B2 CoFe, -3% biaxial strain in the (111) plane, other dimensions held | HSE06 | softest optical mode frequency at q = 0 (negative if unstable): 286.6 cm-1
trigonal In₂Al₂AsBi₃ [P3m1] | LC-ωPBE | theoretical direct band gap: 3.800 eV
hexagonal NbCuAg [P6₃/mmc] | rSCAN | electronic density of states near the Fermi level (within about 0.4 eV): 0.343 states/eV per atom
fluorite-type SrCl2 [Fm-3m], -4.5% biaxial strain in the (001) plane, other dimensions held | HSE06@PBE | theoretical direct band gap: 6.622 eV [lab value: unstrained SrCl2 (Fm-3m): band gap 7.5 eV]